Nb-doped Ir(100) (one substitutional dopant, site 1.8 Å below the surface); rev-vdW-DF2 (remark: this method missed its lab check on pure metals; the real surface reconstructs, unlike this one); substitutional formation energy E$_{form}$ (Nb supplied by solid niobium, Ir removed to solid iridium): -2.26 eV; energy of segregation from the corresponding site 3.8 Å deep to this site (negative if favorable): -0.50 eV
Al-terminated Al$_3$Ta(110) surface with one Al atom at 1.1 Å depth replaced by Rh; BEEF-vdW on rescaled rev-vdW-DF2 geometries (remark: the same calculation in rev-vdW-DF2 missed its lab check on pure metals); substitutional formation energy E$_{form}$ (Rh supplied by solid rhodium, Al removed to solid aluminum): -0.18 eV; energy of segregation from the corresponding site 4.0 Å deep to this site (negative if favorable): -0.91 eV
substitutional H at a lattice site 2.3 Å below the stepped Ru(10$\bar{1}$5) surface, H relaxed to one side of the vacancy, including the energy of vacancy formation; BEEF-vdW on rescaled rev-vdW-DF2 geometries (remark: the same calculation in rev-vdW-DF2 missed its lab check on pure metals; metastable, as the impurity lies lower away from the site); substitutional formation energy of H on the Ru site relative to ½ H$_2$(g) and bulk Ru: 2.09 eV; energy of segregation from the corresponding site 3.9 Å deep to this site (negative if favorable): -0.54 eV
La at an Zr site in a-Zr$_{41}$Si$_{11}$N$_{48}$, site-averaged; RPBE on r2SCAN geometries (remark: not checked against measurements; a learned potential made the glass); substitutional energy with respect to bulk lanthanum and bulk zirconium: 1.20 eV